DFT results

* Ni3B7O13I (R3c), temperature: 300, mass of: I, mass: 300.0: Boltzmann equation in r²SCAN+U, with I's mass set to 300 (remark: without scattering by spins) mean lattice thermal conductivity at 300 K by the Boltzmann equation in r2SCAN+U, with one element's mass changed 4.76 W/(m K), lattice thermal conductivity in its best direction at 300 K by the Boltzmann equation in r2SCAN+U, with one element's mass changed 5.80 W/(m K), lattice thermal conductivity in its worst direction at 300 K by the Boltzmann equation in r2SCAN+U, with one element's mass changed 4.24 W/(m K), ratio of the best direction's lattice thermal conductivity to the worst's at 300 K by the Boltzmann equation in r2SCAN+U, with one element's mass changed 1.37, mean lattice thermal conductivity with one isotope of each element at 300 K by the Boltzmann equation in r2SCAN+U, with one element's mass changed 4.92 W/(m K), lattice thermal conductivity along a at 300 K by the Boltzmann equation in r2SCAN+U, with one element's mass changed 4.24 W/(m K)
* dinickel orthosilicate spinel, temperature: 300, mass of: Ni, mass: 42.8: Boltzmann equation in r²SCAN+U, with Ni's mass set to 42.8 (remark: without scattering by spins) mean lattice thermal conductivity at 300 K by the Boltzmann equation in r2SCAN+U, with one element's mass changed 29.52 W/(m K), lattice thermal conductivity in its best direction at 300 K by the Boltzmann equation in r2SCAN+U, with one element's mass changed 29.52 W/(m K), lattice thermal conductivity in its worst direction at 300 K by the Boltzmann equation in r2SCAN+U, with one element's mass changed 29.52 W/(m K), ratio of the best direction's lattice thermal conductivity to the worst's at 300 K by the Boltzmann equation in r2SCAN+U, with one element's mass changed 1.00, mean lattice thermal conductivity with one isotope of each element at 300 K by the Boltzmann equation in r2SCAN+U, with one element's mass changed 30.37 W/(m K), lattice thermal conductivity along a at 300 K by the Boltzmann equation in r2SCAN+U, with one element's mass changed 29.52 W/(m K)
* Ni2VO4F (P2_1/c), temperature: 300, mass of: V, mass: 74.9: Boltzmann equation in r²SCAN+U, with V's mass set to 74.9 (remark: without scattering by spins) mean lattice thermal conductivity at 300 K by the Boltzmann equation in r2SCAN+U, with one element's mass changed 6.52 W/(m K), lattice thermal conductivity in its best direction at 300 K by the Boltzmann equation in r2SCAN+U, with one element's mass changed 8.04 W/(m K), lattice thermal conductivity in its worst direction at 300 K by the Boltzmann equation in r2SCAN+U, with one element's mass changed 5.16 W/(m K), ratio of the best direction's lattice thermal conductivity to the worst's at 300 K by the Boltzmann equation in r2SCAN+U, with one element's mass changed 1.56, mean lattice thermal conductivity with one isotope of each element at 300 K by the Boltzmann equation in r2SCAN+U, with one element's mass changed 6.56 W/(m K), lattice thermal conductivity along a at 300 K by the Boltzmann equation in r2SCAN+U, with one element's mass changed 6.37 W/(m K)
* CuCoO2 delafossite, temperature: 300, mass of: Co, mass: 27.0: Boltzmann equation in r²SCAN+U, with Co's mass set to 27 mean lattice thermal conductivity at 300 K by the Boltzmann equation in r2SCAN+U, with one element's mass changed 110.10 W/(m K), lattice thermal conductivity in its best direction at 300 K by the Boltzmann equation in r2SCAN+U, with one element's mass changed 121.88 W/(m K), lattice thermal conductivity in its worst direction at 300 K by the Boltzmann equation in r2SCAN+U, with one element's mass changed 86.55 W/(m K), ratio of the best direction's lattice thermal conductivity to the worst's at 300 K by the Boltzmann equation in r2SCAN+U, with one element's mass changed 1.41, mean lattice thermal conductivity with one isotope of each element at 300 K by the Boltzmann equation in r2SCAN+U, with one element's mass changed 112.39 W/(m K), mean width of the phonons, as a share of their frequency, at 300 K by the Boltzmann equation in r2SCAN+U, with one element's mass changed 2.22 %
* RbNi2GaO6 (C2/m), temperature: 300, mass of: Ga, mass: 58.9: Boltzmann equation in r²SCAN+U, with Ga's mass set to 58.9 mean lattice thermal conductivity at 300 K by the Boltzmann equation in r2SCAN+U, with one element's mass changed 14.39 W/(m K), lattice thermal conductivity in its best direction at 300 K by the Boltzmann equation in r2SCAN+U, with one element's mass changed 20.92 W/(m K), lattice thermal conductivity in its worst direction at 300 K by the Boltzmann equation in r2SCAN+U, with one element's mass changed 1.86 W/(m K), ratio of the best direction's lattice thermal conductivity to the worst's at 300 K by the Boltzmann equation in r2SCAN+U, with one element's mass changed 11.27, mean lattice thermal conductivity with one isotope of each element at 300 K by the Boltzmann equation in r2SCAN+U, with one element's mass changed 14.90 W/(m K), mean width of the phonons, as a share of their frequency, at 300 K by the Boltzmann equation in r2SCAN+U, with one element's mass changed 0.93 %
* MgNiO2 (R-3m), temperature: 300, mass of: Mg, mass: 58.7: Boltzmann equation in r²SCAN+U, with Mg's mass set to 58.7 (remark: without scattering by spins) mean lattice thermal conductivity at 300 K by the Boltzmann equation in r2SCAN+U, with one element's mass changed 25.52 W/(m K), lattice thermal conductivity in its best direction at 300 K by the Boltzmann equation in r2SCAN+U, with one element's mass changed 26.20 W/(m K), lattice thermal conductivity in its worst direction at 300 K by the Boltzmann equation in r2SCAN+U, with one element's mass changed 25.18 W/(m K), ratio of the best direction's lattice thermal conductivity to the worst's at 300 K by the Boltzmann equation in r2SCAN+U, with one element's mass changed 1.04, mean lattice thermal conductivity with one isotope of each element at 300 K by the Boltzmann equation in r2SCAN+U, with one element's mass changed 26.61 W/(m K), lattice thermal conductivity along a at 300 K by the Boltzmann equation in r2SCAN+U, with one element's mass changed 25.18 W/(m K)
* AlW(BO3)2 (R-3), temperature: 300, grain: 20, mass of: Al, mass: 183.8: Boltzmann equation in r²SCAN+U, with Al's mass set to 183.8 (remark: without scattering by spins) mean lattice thermal conductivity at 300 K by the Boltzmann equation in r2SCAN+U, with one element's mass changed 26.65 W/(m K), lattice thermal conductivity in its best direction at 300 K by the Boltzmann equation in r2SCAN+U, with one element's mass changed 28.70 W/(m K), lattice thermal conductivity in its worst direction at 300 K by the Boltzmann equation in r2SCAN+U, with one element's mass changed 22.55 W/(m K), ratio of the best direction's lattice thermal conductivity to the worst's at 300 K by the Boltzmann equation in r2SCAN+U, with one element's mass changed 1.27, mean lattice thermal conductivity with one isotope of each element at 300 K by the Boltzmann equation in r2SCAN+U, with one element's mass changed 26.98 W/(m K), lattice thermal conductivity along a at 300 K by the Boltzmann equation in r2SCAN+U, with one element's mass changed 28.70 W/(m K)
* Ba2FeWO6 (I4/mmm), temperature: 300, mass of: Ba, mass: 226.0: Boltzmann equation in r²SCAN+U, with Ba's mass set to 226 (remark: without scattering by spins) mean lattice thermal conductivity at 300 K by the Boltzmann equation in r2SCAN+U, with one element's mass changed 4.21 W/(m K), lattice thermal conductivity in its best direction at 300 K by the Boltzmann equation in r2SCAN+U, with one element's mass changed 4.63 W/(m K), lattice thermal conductivity in its worst direction at 300 K by the Boltzmann equation in r2SCAN+U, with one element's mass changed 3.99 W/(m K), ratio of the best direction's lattice thermal conductivity to the worst's at 300 K by the Boltzmann equation in r2SCAN+U, with one element's mass changed 1.16, mean lattice thermal conductivity with one isotope of each element at 300 K by the Boltzmann equation in r2SCAN+U, with one element's mass changed 4.22 W/(m K), lattice thermal conductivity along a at 300 K by the Boltzmann equation in r2SCAN+U, with one element's mass changed 3.99 W/(m K)
* BaCu2O4 (Fmmm), temperature: 300, mass of: Ba, mass: 40.0: Boltzmann equation in r²SCAN+U, with Ba's mass set to 40 mean lattice thermal conductivity at 300 K by the Boltzmann equation in r2SCAN+U, with one element's mass changed 13.72 W/(m K), lattice thermal conductivity in its best direction at 300 K by the Boltzmann equation in r2SCAN+U, with one element's mass changed 30.76 W/(m K), lattice thermal conductivity in its worst direction at 300 K by the Boltzmann equation in r2SCAN+U, with one element's mass changed 4.15 W/(m K), ratio of the best direction's lattice thermal conductivity to the worst's at 300 K by the Boltzmann equation in r2SCAN+U, with one element's mass changed 7.41, mean lattice thermal conductivity with one isotope of each element at 300 K by the Boltzmann equation in r2SCAN+U, with one element's mass changed 13.88 W/(m K), mean width of the phonons, as a share of their frequency, at 300 K by the Boltzmann equation in r2SCAN+U, with one element's mass changed 1.41 %
* delafossite copper(I) gallium oxide (R-3m), temperature: 300, mass of: Ga, mass: 27.0: Boltzmann equation in r²SCAN+U, with Ga's mass set to 27 mean lattice thermal conductivity at 300 K by the Boltzmann equation in r2SCAN+U, with one element's mass changed 37.33 W/(m K), lattice thermal conductivity in its best direction at 300 K by the Boltzmann equation in r2SCAN+U, with one element's mass changed 47.78 W/(m K), lattice thermal conductivity in its worst direction at 300 K by the Boltzmann equation in r2SCAN+U, with one element's mass changed 32.10 W/(m K), ratio of the best direction's lattice thermal conductivity to the worst's at 300 K by the Boltzmann equation in r2SCAN+U, with one element's mass changed 1.49, mean lattice thermal conductivity with one isotope of each element at 300 K by the Boltzmann equation in r2SCAN+U, with one element's mass changed 37.98 W/(m K), mean width of the phonons, as a share of their frequency, at 300 K by the Boltzmann equation in r2SCAN+U, with one element's mass changed 1.91 %
* delafossite copper scandium oxide (R-3m), temperature: 300, grain: 20, mass of: Sc, mass: 27.0: Boltzmann equation in r²SCAN+U, with Sc's mass set to 27 mean lattice thermal conductivity at 300 K by the Boltzmann equation in r2SCAN+U, with one element's mass changed 29.72 W/(m K), lattice thermal conductivity in its best direction at 300 K by the Boltzmann equation in r2SCAN+U, with one element's mass changed 36.53 W/(m K), lattice thermal conductivity in its worst direction at 300 K by the Boltzmann equation in r2SCAN+U, with one element's mass changed 26.31 W/(m K), ratio of the best direction's lattice thermal conductivity to the worst's at 300 K by the Boltzmann equation in r2SCAN+U, with one element's mass changed 1.39, mean lattice thermal conductivity with one isotope of each element at 300 K by the Boltzmann equation in r2SCAN+U, with one element's mass changed 30.43 W/(m K), mean width of the phonons, as a share of their frequency, at 300 K by the Boltzmann equation in r2SCAN+U, with one element's mass changed 1.52 %
* GeVF8 (Pmna), temperature: 300, mass of: Ge, mass: 195.0: Boltzmann equation in r²SCAN+U+rVV10, with Ge's mass set to 195 (remark: without scattering by spins) mean lattice thermal conductivity at 300 K by the Boltzmann equation in r2SCAN+U, with one element's mass changed 4.49 W/(m K), lattice thermal conductivity in its best direction at 300 K by the Boltzmann equation in r2SCAN+U, with one element's mass changed 7.74 W/(m K), mean lattice thermal conductivity with one isotope of each element at 300 K by the Boltzmann equation in r2SCAN+U, with one element's mass changed 4.53 W/(m K)
* delafossite CuRhO2 (R-3m), temperature: 300, mass of: O, mass: 40.0: Boltzmann equation in r²SCAN+U, with O's mass set to 40 mean lattice thermal conductivity at 300 K by the Boltzmann equation in r2SCAN+U, with one element's mass changed 46.35 W/(m K), lattice thermal conductivity in its best direction at 300 K by the Boltzmann equation in r2SCAN+U, with one element's mass changed 48.18 W/(m K), lattice thermal conductivity in its worst direction at 300 K by the Boltzmann equation in r2SCAN+U, with one element's mass changed 42.68 W/(m K), ratio of the best direction's lattice thermal conductivity to the worst's at 300 K by the Boltzmann equation in r2SCAN+U, with one element's mass changed 1.13, mean lattice thermal conductivity with one isotope of each element at 300 K by the Boltzmann equation in r2SCAN+U, with one element's mass changed 46.96 W/(m K), mean width of the phonons, as a share of their frequency, at 300 K by the Boltzmann equation in r2SCAN+U, with one element's mass changed 0.78 %
* Cd2NiMnO4 (P2/c), temperature: 300, mass of: Mn, mass: 207.0: Boltzmann equation in r²SCAN+U, with Mn's mass set to 207 (remark: without scattering by spins) mean lattice thermal conductivity at 300 K by the Boltzmann equation in r2SCAN+U, with one element's mass changed 4.70 W/(m K), lattice thermal conductivity in its best direction at 300 K by the Boltzmann equation in r2SCAN+U, with one element's mass changed 5.03 W/(m K), lattice thermal conductivity in its worst direction at 300 K by the Boltzmann equation in r2SCAN+U, with one element's mass changed 4.38 W/(m K), ratio of the best direction's lattice thermal conductivity to the worst's at 300 K by the Boltzmann equation in r2SCAN+U, with one element's mass changed 1.15, mean lattice thermal conductivity with one isotope of each element at 300 K by the Boltzmann equation in r2SCAN+U, with one element's mass changed 4.72 W/(m K), lattice thermal conductivity along a at 300 K by the Boltzmann equation in r2SCAN+U, with one element's mass changed 4.56 W/(m K)
* CuAuO2 (P2_1/c), temperature: 300, mass of: Au, mass: 63.5: Boltzmann equation in r²SCAN+U, with Au's mass set to 63.5 mean lattice thermal conductivity at 300 K by the Boltzmann equation in r2SCAN+U, with one element's mass changed 12.07 W/(m K), lattice thermal conductivity in its best direction at 300 K by the Boltzmann equation in r2SCAN+U, with one element's mass changed 15.55 W/(m K), lattice thermal conductivity in its worst direction at 300 K by the Boltzmann equation in r2SCAN+U, with one element's mass changed 9.74 W/(m K), ratio of the best direction's lattice thermal conductivity to the worst's at 300 K by the Boltzmann equation in r2SCAN+U, with one element's mass changed 1.60, mean lattice thermal conductivity with one isotope of each element at 300 K by the Boltzmann equation in r2SCAN+U, with one element's mass changed 12.24 W/(m K), mean width of the phonons, as a share of their frequency, at 300 K by the Boltzmann equation in r2SCAN+U, with one element's mass changed 1.04 %
* Pt2TiO6 (P4_2/mnm), temperature: 300, mass of: Pt, mass: 54.9: Boltzmann equation in r²SCAN+U, with Pt's mass set to 54.9 mean lattice thermal conductivity at 300 K by the Boltzmann equation in r2SCAN+U, with one element's mass changed 31.94 W/(m K), lattice thermal conductivity in its best direction at 300 K by the Boltzmann equation in r2SCAN+U, with one element's mass changed 38.23 W/(m K), lattice thermal conductivity in its worst direction at 300 K by the Boltzmann equation in r2SCAN+U, with one element's mass changed 28.80 W/(m K), ratio of the best direction's lattice thermal conductivity to the worst's at 300 K by the Boltzmann equation in r2SCAN+U, with one element's mass changed 1.33, mean lattice thermal conductivity with one isotope of each element at 300 K by the Boltzmann equation in r2SCAN+U, with one element's mass changed 32.34 W/(m K), mean width of the phonons, as a share of their frequency, at 300 K by the Boltzmann equation in r2SCAN+U, with one element's mass changed 0.73 %
* CdMn7In16O32 (P-43m), temperature: 300, grain: 50, mass of: Cd, mass: 200.6: Boltzmann equation in r²SCAN+U, with Cd's mass set to 200.6 (remark: without scattering by spins) mean lattice thermal conductivity at 300 K by the Boltzmann equation in r2SCAN+U, with one element's mass changed 12.77 W/(m K), lattice thermal conductivity in its best direction at 300 K by the Boltzmann equation in r2SCAN+U, with one element's mass changed 12.77 W/(m K), lattice thermal conductivity in its worst direction at 300 K by the Boltzmann equation in r2SCAN+U, with one element's mass changed 12.77 W/(m K), ratio of the best direction's lattice thermal conductivity to the worst's at 300 K by the Boltzmann equation in r2SCAN+U, with one element's mass changed 1.00, mean lattice thermal conductivity with one isotope of each element at 300 K by the Boltzmann equation in r2SCAN+U, with one element's mass changed 12.87 W/(m K), lattice thermal conductivity along a at 300 K by the Boltzmann equation in r2SCAN+U, with one element's mass changed 12.77 W/(m K)
* CoGa(BO3)2 (R-3), temperature: 300, mass of: Ga, mass: 27.0: Boltzmann equation in r²SCAN+U, with Ga's mass set to 27 mean lattice thermal conductivity at 300 K by the Boltzmann equation in r2SCAN+U, with one element's mass changed 37.83 W/(m K), lattice thermal conductivity in its best direction at 300 K by the Boltzmann equation in r2SCAN+U, with one element's mass changed 40.40 W/(m K), lattice thermal conductivity in its worst direction at 300 K by the Boltzmann equation in r2SCAN+U, with one element's mass changed 32.69 W/(m K), ratio of the best direction's lattice thermal conductivity to the worst's at 300 K by the Boltzmann equation in r2SCAN+U, with one element's mass changed 1.24, mean lattice thermal conductivity with one isotope of each element at 300 K by the Boltzmann equation in r2SCAN+U, with one element's mass changed 38.34 W/(m K), mean width of the phonons, as a share of their frequency, at 300 K by the Boltzmann equation in r2SCAN+U, with one element's mass changed 0.63 %
* KFePtO4 (P21/m), temperature: 300, mass of: Pt, mass: 55.0: Boltzmann equation in r²SCAN+U, with Pt's mass set to 55 (remark: without scattering by spins) mean lattice thermal conductivity at 300 K by the Boltzmann equation in r2SCAN+U, with one element's mass changed 7.39 W/(m K), lattice thermal conductivity in its best direction at 300 K by the Boltzmann equation in r2SCAN+U, with one element's mass changed 11.71 W/(m K), lattice thermal conductivity in its worst direction at 300 K by the Boltzmann equation in r2SCAN+U, with one element's mass changed 2.80 W/(m K), ratio of the best direction's lattice thermal conductivity to the worst's at 300 K by the Boltzmann equation in r2SCAN+U, with one element's mass changed 4.18, mean lattice thermal conductivity with one isotope of each element at 300 K by the Boltzmann equation in r2SCAN+U, with one element's mass changed 7.44 W/(m K), lattice thermal conductivity along a at 300 K by the Boltzmann equation in r2SCAN+U, with one element's mass changed 7.67 W/(m K)
* FeAl3O6 (R3), temperature: 300, grain: 20, mass of: Fe, mass: 27.0: Boltzmann equation in r²SCAN+U, with Fe's mass set to 27 (remark: without scattering by spins) mean lattice thermal conductivity at 300 K by the Boltzmann equation in r2SCAN+U, with one element's mass changed 23.89 W/(m K), lattice thermal conductivity in its best direction at 300 K by the Boltzmann equation in r2SCAN+U, with one element's mass changed 23.95 W/(m K), lattice thermal conductivity in its worst direction at 300 K by the Boltzmann equation in r2SCAN+U, with one element's mass changed 23.77 W/(m K), ratio of the best direction's lattice thermal conductivity to the worst's at 300 K by the Boltzmann equation in r2SCAN+U, with one element's mass changed 1.01, mean lattice thermal conductivity with one isotope of each element at 300 K by the Boltzmann equation in r2SCAN+U, with one element's mass changed 23.93 W/(m K), lattice thermal conductivity along a at 300 K by the Boltzmann equation in r2SCAN+U, with one element's mass changed 23.95 W/(m K)
* LuCuO2 (P63/mmc), temperature: 300, mass of: Lu, mass: 45.0: Boltzmann equation in r²SCAN+U, with Lu's mass set to 45 mean lattice thermal conductivity at 300 K by the Boltzmann equation in r2SCAN+U, with one element's mass changed 25.91 W/(m K), lattice thermal conductivity in its best direction at 300 K by the Boltzmann equation in r2SCAN+U, with one element's mass changed 33.58 W/(m K), lattice thermal conductivity in its worst direction at 300 K by the Boltzmann equation in r2SCAN+U, with one element's mass changed 22.07 W/(m K), ratio of the best direction's lattice thermal conductivity to the worst's at 300 K by the Boltzmann equation in r2SCAN+U, with one element's mass changed 1.52, mean lattice thermal conductivity with one isotope of each element at 300 K by the Boltzmann equation in r2SCAN+U, with one element's mass changed 26.81 W/(m K), mean width of the phonons, as a share of their frequency, at 300 K by the Boltzmann equation in r2SCAN+U, with one element's mass changed 1.09 %
* NiO2 (Fd-3m), temperature: 300, mass of: O, mass: 32.0: Boltzmann equation in r²SCAN+U, with O's mass set to 32 mean lattice thermal conductivity at 300 K by the Boltzmann equation in r2SCAN+U, with one element's mass changed 62.78 W/(m K), lattice thermal conductivity in its best direction at 300 K by the Boltzmann equation in r2SCAN+U, with one element's mass changed 62.78 W/(m K), lattice thermal conductivity in its worst direction at 300 K by the Boltzmann equation in r2SCAN+U, with one element's mass changed 62.78 W/(m K), ratio of the best direction's lattice thermal conductivity to the worst's at 300 K by the Boltzmann equation in r2SCAN+U, with one element's mass changed 1.00, mean lattice thermal conductivity with one isotope of each element at 300 K by the Boltzmann equation in r2SCAN+U, with one element's mass changed 65.26 W/(m K), mean width of the phonons, as a share of their frequency, at 300 K by the Boltzmann equation in r2SCAN+U, with one element's mass changed 0.20 %
* Ag2Mg2Fe(AsO4)3 (C2/c), temperature: 300, mass of: As, mass: 31.0: Boltzmann equation in r²SCAN+U, with As's mass set to 31 (remark: without scattering by spins) mean lattice thermal conductivity at 300 K by the Boltzmann equation in r2SCAN+U, with one element's mass changed 1.81 W/(m K), lattice thermal conductivity in its best direction at 300 K by the Boltzmann equation in r2SCAN+U, with one element's mass changed 2.28 W/(m K), lattice thermal conductivity in its worst direction at 300 K by the Boltzmann equation in r2SCAN+U, with one element's mass changed 1.26 W/(m K), ratio of the best direction's lattice thermal conductivity to the worst's at 300 K by the Boltzmann equation in r2SCAN+U, with one element's mass changed 1.82, mean lattice thermal conductivity with one isotope of each element at 300 K by the Boltzmann equation in r2SCAN+U, with one element's mass changed 1.82 W/(m K), lattice thermal conductivity along a at 300 K by the Boltzmann equation in r2SCAN+U, with one element's mass changed 1.90 W/(m K)
* SmMoO3 (Pnma), temperature: 300, mass of: Sm, mass: 247.0: Boltzmann equation in r²SCAN+U, with Sm's mass set to 247 (remark: without scattering by spins) mean lattice thermal conductivity at 300 K by the Boltzmann equation in r2SCAN+U, with one element's mass changed 3.72 W/(m K), lattice thermal conductivity in its best direction at 300 K by the Boltzmann equation in r2SCAN+U, with one element's mass changed 4.43 W/(m K), lattice thermal conductivity in its worst direction at 300 K by the Boltzmann equation in r2SCAN+U, with one element's mass changed 3.21 W/(m K), ratio of the best direction's lattice thermal conductivity to the worst's at 300 K by the Boltzmann equation in r2SCAN+U, with one element's mass changed 1.38, mean lattice thermal conductivity with one isotope of each element at 300 K by the Boltzmann equation in r2SCAN+U, with one element's mass changed 3.80 W/(m K), lattice thermal conductivity along a at 300 K by the Boltzmann equation in r2SCAN+U, with one element's mass changed 3.21 W/(m K)